DFT results

WPt3CuAg [I4/mmm, #139] was studied in EAM (force field), where its VRH shear modulus G equals 53.12 GPa, its isotropic Young's modulus in the Voigt–Reuss–Hill (VRH) scheme equals 146.3 GPa, its highest zone-center phonon frequency of the computed cell equals 199.5 cm⁻¹, its WPt3Cu2–WPt3Ag2 mixing energy (P4/mmm endmembers as reference) equals 22.44 meV per atom, its Voigt-Reuss-Hill Poisson ratio ν_VRH equals 0.377 and its longitudinal wave velocity of the polycrystalline aggregate equals 3.934 km s⁻¹.

Within PET-OMat-S (machine-learned potential), Fe2Co3Ir7 [Cmmm, #65] is found to have a VRH shear modulus G of 139.8 GPa, an isotropic Young's modulus in the Voigt–Reuss–Hill (VRH) scheme of 342.7 GPa, a highest zone-center phonon frequency of the computed cell of 231.3 cm⁻¹, a Fe5Ir7–Co5Ir7 mixing energy (Cmmm endmembers as reference) of -13.35 meV per atom, a Voigt-Reuss-Hill Poisson ratio ν_VRH of 0.226 and a longitudinal wave velocity of the polycrystalline aggregate of 4.799 km s⁻¹.

Within DFT (PBEsol), RuInO4 [P2/c, #13] (remark: not the ground state; doubtful) is found to have a VRH shear modulus G of 64.99 GPa, an isotropic Young's modulus in the Voigt–Reuss–Hill (VRH) scheme of 173.2 GPa, a Voigt-Reuss-Hill Poisson ratio ν_VRH of 0.333, a longitudinal wave velocity of the polycrystalline aggregate of 6.231 km s⁻¹, a S-wave velocity of the polycrystalline material of 3.119 km s⁻¹ and a θD from the mean sound velocity of 460.2 K.

Within hybrid DFT (HSE06), In6Ga6As11P [Amm2, #38] is found to have a VRH shear modulus G of 28.24 GPa, an isotropic Young's modulus in the Voigt–Reuss–Hill (VRH) scheme of 73.15 GPa, an InGaP2–InGaAs2 mixing energy (Cmmm endmembers as reference) of 1.954 meV per atom, a Voigt-Reuss-Hill Poisson ratio ν_VRH of 0.295, an empirically estimated Vickers hardness of 4.264 GPa and a longitudinal wave velocity of the polycrystalline aggregate of 4.372 km s⁻¹.

Within PET-OMat-S (machine-learned potential), SrLaZn2Si2 [P-3m1, #164] is found to have a VRH shear modulus G of 45.27 GPa, an isotropic Young's modulus in the Voigt–Reuss–Hill (VRH) scheme of 108.7 GPa, a stiffness matrix element C11 of 143.6 GPa, a stiffness matrix element C12 of 29.10 GPa, a stiffness matrix element C13 of 30.16 GPa and a stiffness matrix element C33 of 90.46 GPa.

Cd3Zn2Te5 [Cm] was studied in Stillinger-Weber (force field), where its VRH shear modulus G equals 20.34 GPa, its isotropic Young's modulus in the Voigt–Reuss–Hill (VRH) scheme equals 53.33 GPa, its highest zone-center phonon frequency of the computed cell equals 265.4 cm⁻¹, its Voigt-Reuss-Hill Poisson ratio ν_VRH equals 0.311, its longitudinal wave velocity of the polycrystalline aggregate equals 3.574 km s⁻¹ and its S-wave velocity of the polycrystalline material equals 1.871 km s⁻¹.

Ti3Cu4Si4 [Immm, #71] was studied in PET-OMAD-S (machine-learned potential), where its VRH shear modulus G equals 71.75 GPa, its isotropic Young's modulus in the Voigt–Reuss–Hill (VRH) scheme equals 185.0 GPa, its highest zone-center phonon frequency of the computed cell equals 424.4 cm⁻¹, its Voigt-Reuss-Hill Poisson ratio ν_VRH equals 0.289, its longitudinal wave velocity of the polycrystalline aggregate equals 6.475 km s⁻¹ and its S-wave velocity of the polycrystalline material equals 3.527 km s⁻¹.

Within MACE-MPA-0+D3(BJ) (machine-learned potential), RbKZn2P2 [P-3m1, #164] is found to have a VRH shear modulus G of 23.36 GPa, an isotropic Young's modulus in the Voigt–Reuss–Hill (VRH) scheme of 58.18 GPa, a stiffness matrix element C11 of 108.1 GPa, a stiffness matrix element C12 of 44.01 GPa, a stiffness matrix element C13 of 13.76 GPa and a stiffness matrix element C33 of 39.36 GPa.

Ni5Au [Cmmm, #65] was studied in DFT (r2SCAN) (remark: doubtful), where its VRH shear modulus G equals 80.12 GPa, its isotropic Young's modulus in the Voigt–Reuss–Hill (VRH) scheme equals 211.3 GPa, its Voigt-Reuss-Hill Poisson ratio ν_VRH equals 0.319, its longitudinal wave velocity of the polycrystalline aggregate equals 5.105 km s⁻¹, its S-wave velocity of the polycrystalline material equals 2.634 km s⁻¹ and its θD from the mean sound velocity equals 386.2 K.

Within PET-OMat-S (machine-learned potential), Pt3Cu7 [C2/m, #12] is found to have a VRH shear modulus G of 57.54 GPa, an isotropic Young's modulus in the Voigt–Reuss–Hill (VRH) scheme of 155.6 GPa, a Voigt-Reuss-Hill Poisson ratio ν_VRH of 0.352, a longitudinal wave velocity of the polycrystalline aggregate of 4.381 km s⁻¹, a S-wave velocity of the polycrystalline material of 2.095 km s⁻¹ and a θD from the mean sound velocity of 298.0 K.

Cr4Fe [C2/m, #12] was studied in DFT (r2SCAN) (remark: doubtful), where its VRH shear modulus G equals 118.6 GPa, its isotropic Young's modulus in the Voigt–Reuss–Hill (VRH) scheme equals 306.2 GPa, its Voigt-Reuss-Hill Poisson ratio ν_VRH equals 0.291, its longitudinal wave velocity of the polycrystalline aggregate equals 7.224 km s⁻¹, its S-wave velocity of the polycrystalline material equals 3.923 km s⁻¹ and its θD from the mean sound velocity equals 579.5 K.

Li3Hg2In3SeS7 [P1, #1] was studied in SevenNet-0 (machine-learned potential), where its VRH shear modulus G equals 14.21 GPa, its isotropic Young's modulus in the Voigt–Reuss–Hill (VRH) scheme equals 37.59 GPa, its highest zone-center phonon frequency of the computed cell equals 325.9 cm⁻¹, its Li3Hg2In3Se8–Li3Hg2In3S8 mixing energy (P-4 endmembers as reference) equals 4.763 meV per atom, its Voigt-Reuss-Hill Poisson ratio ν_VRH equals 0.323 and its longitudinal wave velocity of the polycrystalline aggregate equals 3.476 km s⁻¹.

In2AlGa5Sb2As6 [Fmm2, #42] was studied in PET-OMat-S (machine-learned potential), where its VRH shear modulus G equals 30.38 GPa, its isotropic Young's modulus in the Voigt–Reuss–Hill (VRH) scheme equals 76.33 GPa, its highest zone-center phonon frequency of the computed cell equals 321.3 cm⁻¹, its InAl3SbAs3–InGa3SbAs3 mixing energy (Pmm2 endmembers as reference) equals 3.853 meV per atom, its Voigt-Reuss-Hill Poisson ratio ν_VRH equals 0.256 and its empirically estimated Vickers hardness equals 4.587 GPa.

Yb2NbAsO8 [I-4m2] was studied in MACE-MPA-0 (machine-learned potential), where its VRH shear modulus G equals 15.87 GPa, its isotropic Young's modulus in the Voigt–Reuss–Hill (VRH) scheme equals 45.04 GPa, its highest zone-center phonon frequency of the computed cell equals 841.6 cm⁻¹, its YbNbO4–YbAsO4 mixing energy (I41/amd endmembers as reference) equals 4.028 meV per atom, its Voigt-Reuss-Hill Poisson ratio ν_VRH equals 0.419 and its longitudinal wave velocity of the polycrystalline aggregate equals 4.375 km s⁻¹.

Mo4Mn5CrFe2 [C2/m, #12] was studied in DFT (PBEsol), where its VRH shear modulus G equals 137.9 GPa, its isotropic Young's modulus in the Voigt–Reuss–Hill (VRH) scheme equals 359.5 GPa, its highest zone-center phonon frequency of the computed cell equals 355.2 cm⁻¹, its Voigt-Reuss-Hill Poisson ratio ν_VRH equals 0.303, its longitudinal wave velocity of the polycrystalline aggregate equals 7.166 km s⁻¹ and its S-wave velocity of the polycrystalline material equals 3.809 km s⁻¹.

RbLi2F3 [Immm, #71] was studied in SevenNet-l3i5 (machine-learned potential), where its VRH shear modulus G equals 16.02 GPa, its isotropic Young's modulus in the Voigt–Reuss–Hill (VRH) scheme equals 42.62 GPa and its Voigt-Reuss-Hill Poisson ratio ν_VRH equals 0.330.